Calculated properties

Task: estimate the Boltzmann equation in the hybrid HSE06 result for Mg4CuAg3Sb4 (P-43m).
Answer: mean relative phonon linewidth at 300 K (HSE06) 3.2 %